Calculated properties

| crystal | system | functional | remark | result |
|---|---|---|---|---|
| a 6-atom Rh cluster on bare monoclinic WO3(001) | lowest form found, unreacted with the surface | PBEsol | the same calculation in r2SCAN+rVV10 missed its lab check; may include a change of the surface itself | single-atom removal energy, referenced to an isolated adatom on the surface 0.92 eV |
| HfO2:(Mg,Mo) in the polar Pca2₁ phase, on 6.25% and 6.25% of cation sites respectively | unstressed, one Hf28Mg2Mo2O64 special quasi-random structure, single-domain, long axis labelled 1, positive 3 along the polarization relative to the fluorite parent phase | r2SCAN | not checked against measurements | C11 304 GPa; C22 381 GPa; C33 381 GPa; C23 119 GPa; C13 79 GPa; C12 112 GPa |
| H interstitial in 3:1:2 (In:Hf:Zn) amorphous In-Hf-Zn oxide | S2 (145-atom structural model) | DD-PBE0 | a learned potential made the glass; not checked against measurements | Ec − E(+1/-1) between the ground-state sites of the two charge states (q = -1: hydride only) -0.39 eV; trap depth below EC of the (+1/-1) level, with the energetically preferred site taken for each charge -0.34 eV |
| amorphous gallium zinc oxide with an atomic Ga:Zn ratio of 2:1 | Ga atom (bonded to 4 O; 3.95 Å from the defect) at interstitial H (charge -1; as a hydroxyl; nearest metals Ga at 2.5 Å, Zn at 2.5 Å, Ga at 2.5 Å, Ga at 2.7 Å and Ga at 2.8 Å) | r2SCAN | not checked against measurements; a learned potential made the glass; metals trap two of the electrons; without the cell's charged background, about 0.2 eV higher per unit of positive charge; with the core hole its sign may differ | ΔEB(Ga 1s, initial state) with respect to the pristine-film Ga average 0.18 eV; initial-state chemical shift of the Ga 1s XPS binding energy from the same atom's defect-free value -0.07 eV |